Simulation summary

F6KOs in #166 by HSE12 => net spin moment 0.38 Bohr magnetons per atom
spinel MgV2O4 in Fd-3m, -1.6% uniaxial strain along [001] by rev-vdW-DF2+U (remark: not the ground state) => net spin moment 0.57 Bohr magnetons per atom
CrN in #189 by HSE06 => net spin moment 0.67 Bohr magnetons per atom
Fe5O3Zr in #157 by r2SCAN => net spin moment 1.69 Bohr magnetons per atom
Ir2NiAu2 in R-3m by LDA => net spin moment 0.04 Bohr magnetons per atom
rhombohedral LaFeO3 in R-3c, -3% uniaxial strain along [0001] by r2SCAN-L => net spin moment 0.78 Bohr magnetons per atom [measured: unstrained LaFeO3 (orthorhombic perovskite, Pnma): saturation moment per atom = 0.0088 μB (single crystal, in a saturating field, weak ferromagnetic moment of canted antiferromagnet)]
MnSe in #26, lattice fixed to that of MnS by r2SCAN => net spin moment 0.00 Bohr magnetons per atom
BaCrF6 in #166, +0.5% (0001) biaxial strain by PBEsol => net spin moment 0.25 Bohr magnetons per atom
Mn4ScTi in #216 by optB88-vdW => net spin moment 0.28 Bohr magnetons per atom
Mn3Si in #225 by PBEsol (remark: doubtful) => net spin moment 0.27 Bohr magnetons per atom
rhombohedral BiFeO3, under uniaxial strain of -0.5% in the [0001] direction by TM => net spin moment 0.00 Bohr magnetons per atom [measured: BiFeO3 (perovskite): saturation moment per atom = 0.01 μB (in a saturating field, 5 K, weak ferromagnetism of canted antiferromagnet, epitaxial film, SQUID magnetometry)]
AgCo2Ni3 in #123, +0.75% (001) biaxial strain by HSE06 => net spin moment 1.12 Bohr magnetons per atom
Ag4AuRh in #47 by HSE06 => net spin moment 0.16 Bohr magnetons per atom
FeMn4RuTi6 in #139 by PBEsol+SOC => net spin moment 0.17 Bohr magnetons per atom
AlCo2Cu2Ru3 in #107 by r2SCAN => net spin moment 0.54 Bohr magnetons per atom
Ag3NiPd in #10 by HSE06 (remark: doubtful) => net spin moment 0.20 Bohr magnetons per atom